compound; symmetry; theory; result
ZrTaGe₂Si₂; C2; PBEsol; near-Fermi-level density of states (DOS, window half-width ≈ 0.2 eV) 0.257 states/eV per atom
RhCo₃; Pmm2; PBE; "near-Fermi-level density of states (DOS, window half-width ≈ 0.2 eV) 1.057 states/eV per atom; average electron speed at the Fermi level 2.870 10⁵ m/s; spin polarization near EF -36.71 %; maximum spin magnetic moment on a single atom 1.786 Bohr magnetons"